CoNi5In2 (space group I4/mmm) | PBEsol+SOC | magnetic moment: 0.32 μ_B/atom
niobium titanium nitride Nb2Ti3N5 (space group P-6m2) | GGA-PBEsol | volume per atom: 10.0 Å3/atom
C6H9N3S2 (space group P21) | rVV10 (remark: doubtful) | mh* (harmonic average over directions): 3.095 m_0
Sr2SiGeH12 (space group R-3m), -1.2% biaxial strain in the (0001) plane | vdW-DF-cx | theoretical smallest direct gap: 2.320 eV
C2H7NS (space group Cc), at 3 GPa | HSE06+D3 (remark: doubtful: two programs disagree under rVV10) | me*: 1.34 m_0
Pb3Ta3C4Ge2 (space group Pmm2) | PET-OMAD-S (machine-learned potential) | formation enthalpy: 0.97 eV per atom
SnCaC2O6 (space group R-3), -1.5% biaxial strain in the (0001) plane | GW (G0W0 from HSE06) | theoretical energy gap: 5.84 eV
Sc4H11F (space group Cm) | r2SCAN-L (remark: doubtful: it includes the strain energy of another functional's geometry) | formation enthalpy: -0.84 eV per atom
Mn3Zn11 intermetallic (space group Immm), -1% biaxial strain in the (001) plane | r²SCAN (remark: doubtful) | volume per atom: 14.4 Å3/atom
Lu3Ru2Al intermetallic (space group P4/mmm), -2.4% biaxial strain in the (001) plane | GGA-PBEsol | density of states within about 0.2 eV of the Fermi energy: 0.526 states/eV per atom | strain energy: 12.57 meV per atom | ⟨σ∥⟩ (tension positive): -4.258 GPa
indium selenide In3Se (space group R-3m) | PBEsol+SOC (remark: doubtful: it includes the strain energy of another functional's geometry) | ΔE (vs. Imm2 phase): -34.67 meV per atom
Hf4AlC2As (space group P-6m2), on the lattice of Hf4SnC2As | rMGGAC | spectral reflectance at 589 nm: 46.38 % | refractive index at 589 nm: 2.963 | 589 nm extinction coefficient: 2.529 | refractive index at 193 nm: 1.970 | 193 nm extinction coefficient: 1.769
zirconium boride Zr2B3 (space group Cmcm), -1% uniaxial strain along [001] | r²SCAN | maximum first-shell bond length around boron: 1.849 angstrom | avg. transverse strain εT: 0.153 %
tungsten aluminum oxide WAlO4 (space group Cmmm), +0.75% uniaxial strain along [010] | r²SCAN | maximum first-shell bond length around aluminum: 1.912 angstrom | avg. transverse strain εT: -0.154 %
barium lead telluride Ba2PbTe3 (space group P-3m1), +2% biaxial strain in the (0001) plane | r²SCAN (remark: doubtful: two programs disagree under PBEsol) | mh* (harmonic average over directions): 2.587 m_0
copper bismuth scandium selenide Cu2BiScSe4 (space group Amm2) | mBEEF | me*: 0.37 m_0
ordered TaW0.8Mo0.2 (space group P4/mmm), -1.5% uniaxial strain along [110] | TASK | theoretical energy gap: 0.00 eV
Y3Pd3CdPb2 intermetallic (space group Amm2) | PET-OMat-S (machine-learned potential) | arithmetic mean of the Voigt and Reuss shear moduli: 31.33 GPa | Hill Young's modulus EH: 82.53 GPa | Poisson's ratio (Voigt–Reuss–Hill average): 0.317 | polycrystalline longitudinal elastic wave velocity vl: 3.596 km s⁻¹ | polycrystalline shear wave velocity: 1.861 km s⁻¹ | θD from the mean sound velocity: 219.1 K
tantalum iridium phosphide Ta4Ir5P5 (space group I-4), at 4 GPa | r²SCAN (remark: doubtful) | mh* (harmonic average over directions): 2.329 m_0
magnesium indium selenide MgIn2Se4 (space group P-42m) | B3LYP | theoretical smallest direct gap: 2.164 eV
tungsten oxide W10O29 (space group P2/m), +1.2% shear strain between [001] and [010] | HSE06 | theoretical energy gap: 0.00 eV
Cu3Ag2Sn (space group Amm2), +1.2% uniaxial strain along [100] | r²SCAN | volume per atom: 15.3 Å3/atom
thallium rubidium lithium telluride TlRbLi2Te2 (space group P4mm) | LDA | wavenumber of the lowest-lying optical phonon at the Brillouin zone centre (negative if imaginary): 33.12 cm-1
ordered In0.75Ga0.25P0.5As0.5 (space group Cmm2) | PET-OMat-S (machine-learned potential) | volume per atom: 26.5 Å3/atom
Zn3STe2 (space group P3m1) | PET-OMAD-S (machine-learned potential) | volume per atom: 25.0 Å3/atom
PbMgYTaO6 (space group F-43m) | HSE06 | volume per atom: 12.3 Å3/atom
AlCuSiTe4 (space group I-4), -1% biaxial strain in the (001) plane | HSE06 | theoretical energy gap: 1.78 eV
cobalt lithium gallium germanide Co4LiGaGe2 (space group P4/mmm) | LDA | density of states within about 0.2 eV of the Fermi energy: 0.642 states/eV per atom
NiPt2AgAl4 intermetallic (space group Pmmm) | GGA-PBEsol | density of states within about 0.2 eV of the Fermi energy: 0.297 states/eV per atom
ZrGeO4 (space group Cmmm) | GW (G0W0 from PBE) | theoretical smallest direct gap: 2.994 eV
C12H8AuN5O3 (space group C2), +0.75% biaxial strain in the (001) plane | PET-OMat-S+D3(BJ) (machine-learned potential) | strain energy: 0.109 meV per atom | ⟨σ∥⟩ (tension positive): 0.220 GPa
W3Ru4Ti intermetallic (space group I4/mmm) | PET-OMat-S (machine-learned potential) (remark: without LO-TO splitting) | highest optical phonon frequency at Γ: 281 cm-1